Calculations on the gas-phase dissociation NHtBu⁺ (rearranged) → NtBu + H⁺ (parent molecule: tert-butylaminyl radical) with ωB97M-V//ωB97X-D3(BJ) (remark: not checked against measurements) yield an energy change on dissociation at 0 K of 12.18 eV. Calculations on the gas-phase dissociation WOF4(NHMe2)⁺ (in loosely held pieces) → WOF4⁺ + HNMe2 with ωB97M-V//ωB97X-D3(BJ) (remark: not checked against measurements) yield an energy change on dissociation at 0 K of 4.97 eV. Calculations on the gas-phase dissociation MoCp2(NH2)⁻ → MoCp2 + NH2⁻ with ωB97M-V//ωB97X-D3(BJ) (remark: not checked against measurements) yield an energy change on dissociation at 0 K of 2.20 eV. Calculations on the gas-phase dissociation Ti(C5Me5)(OMe)⁻ → Ti(OMe)⁻ + C5Me5 with ωB97M-V//ωB97X-D3(BJ) (remark: not checked against measurements; a ground state's spin is unsure; more diffuse functions might bind the anion more) yield an energy change on dissociation at 0 K of 3.68 eV. With ωB97M-V//ωB97X-D3(BJ), we obtain for the gas-phase dissociation ZnH(OSiMe3)⁺ → ZnH⁺ + OSiMe3 (remark: not checked against measurements) an energy change on dissociation at 0 K of 3.53 eV. Calculations on the gas-phase dissociation SiI(NMe2)⁻ → Si(NMe2)⁻ + I with ωB97M-V//ωB97X-D3(BJ) (remark: not checked against measurements; a ground state's spin is unsure) yield an energy change on dissociation at 0 K of 3.58 eV. With ωB97M-V//ωB97X-D3(BJ), we obtain for the gas-phase dissociation TaO(OMe)2⁺ → Ta(OMe)2⁺ + O (remark: not checked against measurements; a ground state's spin is unsure) an energy change on dissociation at 0 K of 6.95 eV. With ωB97M-V//ωB97X-D3(BJ), we obtain for the gas-phase dissociation ZrCp2Me2⁺ → ZrCp2Me⁺ + CH3 (remark: not checked against measurements) an energy change on dissociation at 0 K of 0.65 eV. With ωB97M-V//ωB97X-D3(BJ), we obtain for removal of a neutral CO fragment from Ni(CO)₃(NH₃)⁺ in vacuum to leave Ni(CO)₂(NH₃)⁺ (remark: not checked against measurements; far from the other functionals; the double hybrid and the other functionals disagree) an energy change on dissociation at 0 K of 0.60 eV. With ωB97M-V//ωB97X-D3(BJ), we obtain for the gas-phase dissociation InF3(py)⁺ (in loosely held pieces) → InF2(py) + F⁺ (py: pyridine) (remark: not checked against measurements) an energy change on dissociation at 0 K of 11.84 eV. With ωB97M-V//ωB97X-D3(BJ), we obtain for the gas-phase dissociation ZnI⁺ → Zn⁺ + I (remark: not checked against measurements) an energy change on dissociation at 0 K of 2.13 eV. With ωB97M-V//ωB97X-D3(BJ), we obtain for the gas-phase dissociation TeH(OEt)⁻ → TeH⁻ + OEt (remark: not checked against measurements; a structure keeps a stray imaginary mode) an energy change on dissociation at 0 K of 0.69 eV. Calculations on the gas-phase dissociation IrCp(PF3)⁺ → Ir(PF3) + Cp⁺ with ωB97M-V//ωB97X-D3(BJ) (remark: not checked against measurements) yield an energy change on dissociation at 0 K of 4.69 eV. With ωB97M-V//ωB97X-D3(BJ), we obtain for the gas-phase dissociation O2CH⁺ (rearranged) → CO2⁺ + H (parent molecule: the neutral radical of the formato ligand) (remark: not checked against measurements) an energy change on dissociation at 0 K of 5.69 eV. With ωB97M-V//ωB97X-D3(BJ), we obtain for the gas-phase dissociation GaMe2(OSiH3)⁺ → GaMe2⁺ + SiH3O (remark: not checked against measurements) an energy change on dissociation at 0 K of 1.61 eV. Calculations on the gas-phase dissociation AlMe2(dmp)⁺ → AlMe2⁺ + dmp (dmp: 3-dimethylaminopropyl) with ωB97M-V//ωB97X-D3(BJ) (remark: not checked against measurements) yield an energy change on dissociation at 0 K of 3.03 eV.